Simulation summary

DFT (PBEsol) gives SrCuO6I in P-31c a calculated band-gap energy of 0.00 eV.

M06-HF gives RbAu₂As in Cmcm, orthorhombic (constrained to the CsAu₂As lattice) a calculated Eg^dir of 5.966 eV.

DFT (PBEsol) gives Ag₆Cu in C2/m, monoclinic (remark: doubtful) a density of states within about 0.2 eV of the Fermi energy of 0.247 states/eV per atom.

DFT (PBEsol) gives FeCoAl₄O₈ in F4̄3m, cubic (remark: not the ground state) a density of states within about 0.4 eV of the Fermi energy of 0.382 states/eV per atom, a spin polarisation in the vicinity of the Fermi level of -100 %, a Voigt–Reuss–Hill shear modulus of 85.17 GPa, a Hill Young's modulus EH of 224.3 GPa, a single-crystal elastic constant C11 of 270.9 GPa and a single-crystal elastic constant C12 of 170.3 GPa.